[r²SCAN on r²SCAN+rVV10 geometries] monoclinic HfO2(001) after fluorination, with 7.6 F atoms/nm² in bridge sites, intact adsorbed NH3, surface concentration Γ = 0.95 nm⁻² (remark: one of several forms of this termination; the surface is metastable, as it has a lower form): adsorption-induced vacuum level shift ΔE_vac (relative to the surface without adsorbate) = -0.82 eV
[r²SCAN on r²SCAN+rVV10 geometries] bare bixbyite In2O3(111), reacted MoF6 (split into F5MoO (with O from the slab, on In) and F (on In)), coverage 0.56 per nm² (remark: other products may be lower): adsorption-induced vacuum level shift ΔE_vac (relative to the surface without adsorbate) = 0.26 eV
[r²SCAN on r²SCAN+rVV10 geometries] α-cristobalite SiO2 (101) with silanol number αOH = 4.9 nm⁻² (single silanols), adsorbed product of the step O-H* + NiCp2 → O-Ni(C5H5)* + CpH, surface concentration Γ = 0.61 nm⁻² (remark: the product may have lower forms): adsorption-induced vacuum level shift ΔE_vac (relative to the surface without adsorbate) = -0.48 eV
[r²SCAN on r²SCAN+rVV10 geometries] bare Si(100) slab with p(2×2) dimer buckling, intact adsorbed Ta(NtBu)(NEt2)3, surface concentration Γ = 0.42 nm⁻² (remark: at best metastable, as a reacted form is lower): adsorption-induced vacuum level shift ΔE_vac (relative to the surface without adsorbate) = -1.16 eV
[r²SCAN on r²SCAN+rVV10 geometries] pristine (0001) facet of hexagonal-phase La2O3, intact adsorbed MoO2Cl2, surface concentration Γ = 0.83 nm⁻²: adsorption-induced vacuum level shift ΔE_vac (relative to the surface without adsorbate) = 1.26 eV
[r²SCAN on r²SCAN+rVV10 geometries] clean (0001) surface of β-Si3N4, intact adsorbed TaCl5, surface concentration Γ = 0.67 nm⁻² (remark: the surface is metastable, as it has a lower form; partly dissociated, with a bond stretched by over 18%): adsorption-induced vacuum level shift ΔE_vac (relative to the surface without adsorbate) = -0.45 eV
[r²SCAN on r²SCAN+rVV10 geometries] bare Ge(100) slab with p(2×2) dimer buckling, reacted Br2 (split into 2 × Br (on Ge)), surface concentration Γ = 0.78 nm⁻² (remark: other products may be lower): adsorption-induced vacuum level shift ΔE_vac (relative to the surface without adsorbate) = 0.47 eV
[r²SCAN on r²SCAN+rVV10 geometries] hydroxylated (0001) surface of α-Al2O3 with a bridging OH density of 15.3 nm⁻², adsorbed product of the step O-H* + O-Zr(C5H5)(NMe2)2* → (O)2Zr(C5H5)(NMe2)* + HNMe2 (earlier: ZrCp(NMe2)3 binds at O-H and loses NMe2 as HNMe2), surface concentration Γ = 0.73 nm⁻² (remark: the product may have lower forms): adsorption-induced vacuum level shift ΔE_vac (relative to the surface without adsorbate) = 0.46 eV
[r²SCAN on r²SCAN+rVV10 geometries] bare GaN(10-10) surface, intact adsorbed AlMe2Cl, surface concentration Γ = 1.01 nm⁻² (remark: at best metastable, as a reacted form is lower): adsorption-induced vacuum level shift ΔE_vac (relative to the surface without adsorbate) = 0.36 eV
[r²SCAN on r²SCAN+rVV10 geometries] zinc-blende ZnS(110) with one H2S per outermost Zn, two thirds intact and one third as SH + H, reacted EtSH (bonded to the surface, from which H2S came loose), surface concentration Γ = 0.82 nm⁻² (remark: the surface is metastable, as it has a lower form; other products may be lower): adsorption-induced vacuum level shift ΔE_vac (relative to the surface without adsorbate) = -0.16 eV
[r²SCAN on r²SCAN+rVV10 geometries] Ta2O5 (amorphous, 4.7 surface OH per nm²), adsorbed product of the step O-AlEt2* + H2O → O-AlEt(OH)* + C2H6 (earlier: AlEt3 monomer binds at O-H and loses Et as C2H6), surface concentration Γ = 0.79 nm⁻² (remark: one small patch, and a learned potential made the glass; the surface is metastable, as it has a lower form; the product may have lower forms): adsorption-induced vacuum level shift ΔE_vac (relative to the surface without adsorbate) = 0.73 eV
[r²SCAN on r²SCAN+rVV10 geometries] bare In0.5Ga0.5As(110) surface, intact adsorbed N2H4, surface concentration Γ = 0.69 nm⁻² (remark: the alloy is an ordered stand-in): adsorption-induced vacuum level shift ΔE_vac (relative to the surface without adsorbate) = -0.20 eV
[r²SCAN on r²SCAN+rVV10 geometries] fluorinated wurtzite ZnO(10-10), with 11.9 F per nm², reacted SiHCl3 (split into Cl2HSi (on O) and Cl (on Zn)), coverage 0.75 per nm² (remark: the surface is metastable, as it has a lower form; other products may be lower): adsorption-induced vacuum level shift ΔE_vac (relative to the surface without adsorbate) = -0.46 eV
[r²SCAN on r²SCAN+rVV10 geometries] InGaZnO4 (amorphous, 6.9 surface OH per nm²), adsorbed product of the step O-H* + O-GaMe2* → (O)2GaMe* + CH4 (earlier: GaMe3 binds at O-H and loses Me as CH4), surface concentration Γ = 0.86 nm⁻² (remark: one small patch, and a learned potential made the glass; the surface is metastable, as it has a lower form; the product may have lower forms): adsorption-induced vacuum level shift ΔE_vac (relative to the surface without adsorbate) = 0.37 eV